r²SCAN+rVV10 predicts that WRh2Al [P4/mmm] has a direction-averaged Drude plasma frequency of 5.398 eV, an ω_p (basal plane) of 5.434 eV, an unscreened plasma frequency along c of 5.326 eV, a ρ_0λ averaged over transport directions of 13.86 10⁻¹⁶ Ω m², a ρλ perpendicular to the c-axis of 13.39 10⁻¹⁶ Ω m² and an out-of-plane (c-axis) ρλ product of 14.89 10⁻¹⁶ Ω m².

DFT-PBEsol predicts that TaV2W3 [Amm2, No. 38] (on the lattice of TaNb2W3) (remark: doubtful) has a direction-averaged Drude plasma frequency of 5.793 eV.

DFT-PBEsol gives YPdAg4 [F-43m] a direction-averaged Drude plasma frequency of 4.671 eV, a ρ_0λ averaged over transport directions of 12.32 10⁻¹⁶ Ω m², a VRH Poisson's ratio of 0.346, a longitudinal sound speed in the polycrystalline material of 4.189 km/s, an aggregate shear-wave velocity V_S of 2.031 km/s and a θ_D^el of 258.0 K.

DFT (r2SCAN) gives NbTa3Si2 [Fmm2, No. 42] (remark: doubtful) a direction-averaged Drude plasma frequency of 3.303 eV.

DFT (r2SCAN) gives BaCuSn [P4/nmm, No. 129] (on the lattice of CaCuSn) a direction-averaged Drude plasma frequency of 3.543 eV, an ω_p (basal plane) of 4.182 eV, an unscreened plasma frequency along c of 1.640 eV, a ρ_0λ averaged over transport directions of 19.12 10⁻¹⁶ Ω m², a ρλ perpendicular to the c-axis of 14.13 10⁻¹⁶ Ω m² and an out-of-plane (c-axis) ρλ product of 65.29 10⁻¹⁶ Ω m².

DFT-PBEsol gives Ti2Zr2GeSi [P4mm, No. 99] a direction-averaged Drude plasma frequency of 3.543 eV, an ω_p (basal plane) of 3.624 eV, an unscreened plasma frequency along c of 3.374 eV, a ρ_0λ averaged over transport directions of 15.71 10⁻¹⁶ Ω m², a ρλ perpendicular to the c-axis of 15.48 10⁻¹⁶ Ω m² and an out-of-plane (c-axis) ρλ product of 16.19 10⁻¹⁶ Ω m².

DFT-PBEsol gives HfNbAl4 [F-43m] a direction-averaged Drude plasma frequency of 3.963 eV, a ρ_0λ averaged over transport directions of 17.09 10⁻¹⁶ Ω m², a VRH Poisson's ratio of 0.211, a longitudinal sound speed in the polycrystalline material of 6.399 km/s, an aggregate shear-wave velocity V_S of 3.872 km/s and a θ_D^el of 503.1 K.

DFT-PBEsol gives WAl3 [P4/mmm, No. 123] a direction-averaged Drude plasma frequency of 6.899 eV, an ω_p (basal plane) of 7.434 eV, an unscreened plasma frequency along c of 5.680 eV, a ρ_0λ averaged over transport directions of 8.757 10⁻¹⁶ Ω m², a ρλ perpendicular to the c-axis of 7.736 10⁻¹⁶ Ω m² and an out-of-plane (c-axis) ρλ product of 11.90 10⁻¹⁶ Ω m².

DFT (r2SCAN) predicts that IrIn2 [I4/mcm, No. 140] has a direction-averaged Drude plasma frequency of 6.515 eV, an ω_p (basal plane) of 7.042 eV, an unscreened plasma frequency along c of 5.308 eV, a ρ_0λ averaged over transport directions of 9.857 10⁻¹⁶ Ω m², a ρλ perpendicular to the c-axis of 8.585 10⁻¹⁶ Ω m² and an out-of-plane (c-axis) ρλ product of 14.01 10⁻¹⁶ Ω m².

DFT (r2SCAN) predicts that SrRuZn [P-6m2, No. 187] (remark: doubtful) has a direction-averaged Drude plasma frequency of 3.569 eV and an ω_p (basal plane) of 3.555 eV.

DFT (r2SCAN) predicts that AgCuAl4 [P3m1, No. 156] has a direction-averaged Drude plasma frequency of 8.127 eV, an ω_p (basal plane) of 7.986 eV, an unscreened plasma frequency along c of 8.403 eV, a ρ_0λ averaged over transport directions of 9.077 10⁻¹⁶ Ω m², a ρλ perpendicular to the c-axis of 9.136 10⁻¹⁶ Ω m² and an out-of-plane (c-axis) ρλ product of 8.960 10⁻¹⁶ Ω m².

DFT-PBEsol gives CaPt4Ag [F-43m, No. 216] a direction-averaged Drude plasma frequency of 4.431 eV, a ρ_0λ averaged over transport directions of 13.66 10⁻¹⁶ Ω m², a VRH Poisson's ratio of 0.311, a longitudinal sound speed in the polycrystalline material of 4.299 km/s, an aggregate shear-wave velocity V_S of 2.251 km/s and a θ_D^el of 288.8 K.

DFT (LDA) gives AgAl5 [C2/m, No. 12] (remark: doubtful) a direction-averaged Drude plasma frequency of 9.304 eV and a ρ_0λ averaged over transport directions of 6.950 10⁻¹⁶ Ω m².

DFT (r2SCAN) predicts that SrAuSn [P4/nmm, No. 129] (on the lattice of SrRhSn) has a direction-averaged Drude plasma frequency of 3.431 eV, an ω_p (basal plane) of 3.868 eV, an unscreened plasma frequency along c of 2.320 eV, a ρ_0λ averaged over transport directions of 18.82 10⁻¹⁶ Ω m², a ρλ perpendicular to the c-axis of 14.82 10⁻¹⁶ Ω m² and an out-of-plane (c-axis) ρλ product of 40.85 10⁻¹⁶ Ω m².

DFT-PBEsol gives LaAu5 [F-43m, No. 216] a direction-averaged Drude plasma frequency of 3.599 eV, a ρ_0λ averaged over transport directions of 19.35 10⁻¹⁶ Ω m², a VRH Poisson's ratio of 0.397, a longitudinal sound speed in the polycrystalline material of 3.321 km/s, an aggregate shear-wave velocity V_S of 1.375 km/s and a θ_D^el of 171.4 K.

DFT (r2SCAN) gives BaMgAg [P4/nmm, No. 129] a direction-averaged Drude plasma frequency of 4.090 eV, an ω_p (basal plane) of 4.723 eV, an unscreened plasma frequency along c of 2.359 eV, a ρ_0λ averaged over transport directions of 16.47 10⁻¹⁶ Ω m², a ρλ perpendicular to the c-axis of 12.60 10⁻¹⁶ Ω m² and an out-of-plane (c-axis) ρλ product of 42.77 10⁻¹⁶ Ω m².